First-principles data

| compound | space group | case | theory | remark | result |
|---|---|---|---|---|---|
| YNb2Ru3 | P4/mmm | neutral Nb interstitial, 24-atom cell | r2SCAN | - | DOS within ~0.4 eV of EF 0.729 states/eV per atom |
| Ga4BNP4 | Cm | (010) slab, 7.2 Å thin film | r2SCAN | - | ionisation energy 5.36 eV |
| Sc5Te4 | I4/m | neutral Te_Sc (12-fold site), 27-atom simulation cell | LDA | - | DOS within ~0.4 eV of EF 1.002 states/eV per atom |
| AuCu3In | Imma | (001) slab, 6.4 Å thin film | optPBE-vdW | - | workfunction 4.32 eV |
| Mg2HfZr3In2 | Fmmm | - | r2SCAN | - | DOS within ~0.4 eV of EF 0.771 states/eV per atom; energy of mixing ΔE_mix (reference states: MgZr2In and MgHf2In, both in space group P4/mmm) -0.498 meV per atom |
| W5As4 | I4/m | (110) slab, 6.8 Å thin film | optPBE-vdW | doubtful: it includes the strain energy of another functional's geometry | surface formation energy 1.19 J/m^2 |
| Hf2Zn3 | Cmcm | (001) slab, 8.4 Å thin film | r2SCAN | - | mean nearest-neighbour distance 2.637 angstrom; geometric slab thickness excluding atomic radii 6.604 angstrom; minimum nearest-neighbour distance 2.393 angstrom |
| SrCuBiSe3 | P21/m | (010) slab, 4.1 Å thin film | optB88-vdW | - | EA 3.42 eV |
| Sr2Ir3Rh | R-3m | neutral v_Sr, vs. pure elements, 24 atoms/cell | vdW-DF3-opt1 | doubtful: it includes the strain energy of another functional's geometry | E_f 3.62 eV |
| MgHfRhGa | F-43m | neutral Hf vacancy, 32-atom cell, from the pure elements | r²SCAN+SOC | doubtful: it includes the strain energy of another functional's geometry | E_f 1.43 eV |
| Nb3Fe | P4/mmm | - | PBEsol | - | magnetic moment 0.04 μB/atom |
| Be2SnSiAs4 | I-4 | - | DSH | - | theoretical widest DOS gap near the Fermi level EF 1.366 eV; theoretical ε(lowest unoccupied) − ε(highest occupied) 1.366 eV |
| CsRbAuP | Ama2 | - | N12-SX | - | theoretical band-gap energy 1.50 eV |
| LaNiAs2 | P4/nmm | - | HSE12 | - | DOS within ~0.2 eV of EF 0.479 states/eV per atom |
| Ti2Fe2Co7Au | Cm | dopants close together | PET-OMat-S (machine-learned potential) | - | energy of the pair relative to the two isolated defects 0.045 eV |
| Ga7P3As2Sb2 | Cm | Ge_Ga (site 3 of 7), with 14.3% germanium | PBEsol | - | theoretical ε(lowest unoccupied) − ε(highest occupied) 0.000 eV |